| formula | functional | shortest distance across [Å] | interface dipole [eV] |
|---|---|---|---|
| WTe<sub>2</sub>(001) [Pmn2<sub>1</sub>] on BeS(110) [F-43m] | r2SCAN+rVV10 | 3.63 | -0.0284 |
| NiGe(001) [Pnma] on 4H SiC(11-20) | r2SCAN+rVV10 | 1.99 | -0.118 |
| VIr<sub>3</sub>(100) [Pm-3m] on FeAs<sub>2</sub>(101) [Pnnm] | r2SCAN+rVV10 | 2.38 | 0.629 |
| Pm-3m RuAl(100) on Pnma PbCl2(001), fit 4 | r2SCAN+rVV10 | 2.37 | 0.139 |
| P63/mmc Ti2GaC(0001) on C2/c Nb2O5(100) | r2SCAN+rVV10 | 1.94 | -0.242 |
| La(0001) [P6<sub>3</sub>/mmc] on GaSe(0001) [P6<sub>3</sub>/mmc] | r2SCAN+rVV10 | 3.04 | -2.05 |
| Pm-3m LaCd(110) on I-42m Cu2CdGeSe4(001) | r2SCAN+rVV10 | 2.70 | -1.48 |
| LiPd(0001) [P-6m2] on K<sub>3</sub>Sb(0001) [P6<sub>3</sub>/mmc] | r2SCAN+rVV10 | 2.84 | 2.98 |